First-principles data

According to r2SCAN+rVV10, the etch step (*NH)2(*O)SiF + HF(g) + H2O(g) → (*NH)2SiF2 + *OH + H2O(g) (HF breaking the Si-O back bond, with H2O as the proton's relay) on amorphous Si₂N₂O with surface concentrations [NH₂] = 1.7 nm⁻², [OH] = 3.4 nm⁻² and [NH] = 3.4 nm⁻² (Si site with initial bond lengths Si–F 1.59 Å, Si–O 1.64 Å, Si–N 1.69 and 1.71 Å, 1.64 Å bond cleaved, 1.18 nm² cell) (remark: one patch of a glass that a learned potential made; one site of one small amorphous model; the surface is metastable, as it has a lower form) has a Hirshfeld charge of the reacting F in the TS of -0.12 e.